Computed values

## monoclinic BiGa2N3 (Cm), lattice parameters set to InGa2N3 values
DFT (PBE) results
calculated smallest direct gap: 0.724 eV

## orthorhombic HfNbO6Si (Imm2), lattice parameters set to HfNbTiO6 values
DFT (PBE) results
mean NN distance: 2.001 Å
mean bond length between the Si site and its 8 nearest neighbours: 2.132 Å

## ZrSe2 (P-3m1)
PBE+D3(BJ) results
mean atomic volume: 24.3 Å^3/atom

## tetragonal Ba2O6TiZr (P4/mmm), lattice parameters set to Ba2HfZrO6 values
hybrid DFT (HSE06) results
calculated smallest direct gap: 3.327 eV

## TaW3Te8 (Imm2)
DFT (LDA) results
mean atomic volume: 24.5 Å^3/atom

## monoclinic GeO8Si3 (C2/m), +1% equibiaxial strain in (100)
DFT (PBE) results
mean atomic volume: 8.5 Å^3/atom

## rhombohedral Cd2IP (R3m)
PBE+D3(BJ) results
calculated E_gap: 0.24 eV

## monoclinic As2Cl2InTa (Pm)
PBE+D3(BJ) results
remark: without LO-TO splitting
maximum zone-center phonon frequency (no LO-TO splitting): 249 cm-1

## rock-salt zirconium nitride (Fm-3m), +1.2% equibiaxial strain in (001)
DFT (PBEsol) results
remark: without LO-TO splitting
maximum zone-center phonon frequency (no LO-TO splitting): 510 cm-1

## orthorhombic AsNb2P (Imm2), uniaxial strain ε = -1% along [100]
DFT (PBE) results
energy relative to the unstrained structure: 1.140 meV/atom
longitudinal stress in uniaxial tension (+) or compression (−): -2.240 GPa

## rhombohedral Bi2FeO6Y (R3), lattice parameters set to LaBi2FeO6 values
DFT (PBE) results
net spin moment: 0.50 Bohr magnetons per atom

## tetragonal Al2CaHfO6 (P4/mmm)
DFT (r2SCAN) results
heat of formation: -3.19 eV atom⁻¹